Ba1 Pb3 S3 Se1 (space group I4/mmm, No. 139)
functional: DFT (PBEsol)
remark: doubtful: the cell and its end members may not have kept one structure
enthalpy of mixing ΔH_mix from the P4/mmm end members BaPb3S4 and BaPb3Se4: 1.384 meV per atom